gaseous SePh2, name: diphenylselenium | ωB97X-D3(BJ) | zero point energy (ZPE): 5.001 eV
gaseous Sc(NMe2)3, name: tris(dimethylamido)scandium | ωB97X-D3(BJ) | zero point energy (ZPE): 6.663 eV
gaseous Sn(MeCp)2⁻, doublet, rearranged, anion of: bis(methylcyclopentadienyl)tin | ωB97X-D3(BJ) | zero point energy (ZPE): 5.985 eV
gaseous Hf(OMe)3(OSiMe3), name: trimethoxo(trimethylsiloxo)hafnium | ωB97X-D3(BJ) | zero point energy (ZPE): 6.529 eV
gaseous Pt(CO)2(NMe3), name: dicarbonyl(trimethylamine)platinum | ωB97X-D3(BJ) | zero point energy (ZPE): 3.791 eV